DFT results

We ran r2SCAN on SrMg2(PO4)2 [P-3, #147] and found that its Fröhlich polaron constant α of conduction electrons is 3.76, its polaronic binding energy of a conduction electron is 184 meV, its electron-polaron mass m_pol is 1.2 m0 and its mean longitudinal optical phonon energy is 46 meV.